First-principles data

indium zinc oxide (amorphous, 5 In per 1 Zn), In atom (bonded to 6 O; 2.92 Å from the defect) at interstitial H (charge +1; as a hydroxyl; nearest metals In at 2.6 Å, In at 2.7 Å, In at 2.8 Å, In at 2.9 Å and In at 3.1 Å) by HSE06 on r2SCAN geometries (remark: such values missed their lab check, which had only other elements; a learned potential made the glass) -> indium-115 quadrupolar coupling C_Q -120 MHz
indium gallium oxide (amorphous, 2 In per 1 Ga), In atom (bonded to 5 O; 3.74 Å from the defect) at an O vacancy holding one H (charge +1; as H on metal; the missing O was bonded to 2 In and 2 Ga; nearest metals Ga at 1.8 Å, In at 2.2 Å, Ga at 2.3 Å, In at 2.4 Å and Ga at 3.4 Å) by HSE06 on r2SCAN geometries (remark: such values missed their lab check, which had only other elements; a learned potential made the glass; the structure isn't a minimum in HSE06) -> indium-115 quadrupolar coupling C_Q 146 MHz
indium zinc oxide (amorphous, 2 In per 1 Zn), In atom (bonded to 5 O; to 6 O without the defect; 2.74 Å from the defect) at an O vacancy holding one H (charge +1; as H on metal; the missing O was bonded to 4 In and 1 Zn; nearest metals Zn at 2.1 Å, In at 2.3 Å, In at 2.3 Å, In at 2.5 Å and In at 2.7 Å) by r2SCAN (remark: such values missed their lab check, which had only other elements; a learned potential made the glass) -> indium-115 quadrupolar coupling C_Q 241 MHz, EFG tensor asymmetry 0.23